Simulation summary

With DFT (PBEsol), we obtain for BaO$_3$Sc in Pm-3m a theoretical band gap of 0.0 eV.
With G0W0 with spin-orbit coupling, we obtain for GeO$_5$Pb$_3$ in P2$_1$ a theoretical band gap of 3.7 eV.
Calculations on CaY2O4 in Cmcm with HSE06 hybrid DFT yield a theoretical band gap of 4.7 eV.
Calculations on BaS$_4$SiSr in Pnma with HSE06 hybrid DFT yield a theoretical band gap of 4.0 eV.
With HSE06 hybrid DFT, we obtain for ScTeBr in Pmmn a theoretical band gap of 1.2 eV.
Calculations on BiZrO4 in P-1 with HSE06 hybrid DFT yield a theoretical band gap of 2.1 eV.
With r2SCAN meta-GGA, we obtain for Pd15AgSn4 in P4/mmm a theoretical band gap of 0.0 eV.
With HSE06 hybrid DFT, we obtain for La$_{17}$MoO$_{36}$Sn$_6$ in P1 a theoretical band gap of 2.1 eV.